Computed values

According to PET-OMat-S (machine-learned potential), FeGa2Si (space group P63/mmc) (on the lattice of FeAl2Si) has a lowest ω_opt(Γ) (< 0 if imaginary) of 93.11 cm⁻¹.
At the HSE06 level, Ta2PtAl3 (space group P63/mmc) shows a lowest ω_opt(Γ) (< 0 if imaginary) of 84.40 cm⁻¹.
At the HSE06 level, Mg2Hg5S7 (space group R3m) (+1.5% shear strain between [0001] and [1-100]) shows a lowest ω_opt(Γ) (< 0 if imaginary) of 17.44 cm⁻¹.
According to PBEsol, CrLi8 (space group I4/mmm) has a lowest ω_opt(Γ) (< 0 if imaginary) of 135.0 cm⁻¹.
At the LDA level, ZrRhAg2 (space group I4/mmm) shows a lowest ω_opt(Γ) (< 0 if imaginary) of 126.0 cm⁻¹.
According to PBEsol+U, CsFeF6 (space group R-3m, #166) has a lowest ω_opt(Γ) (< 0 if imaginary) of -53.68 cm⁻¹.
According to PET-OMat-S+D3(BJ) (machine-learned potential), CdGePBi (space group I212121) has a lowest ω_opt(Γ) (< 0 if imaginary) of 25.09 cm⁻¹.
At the r2SCAN level, Ba3Mg2Cu2As4 (space group P-3m1, #164) shows a lowest ω_opt(Γ) (< 0 if imaginary) of 47.52 cm⁻¹.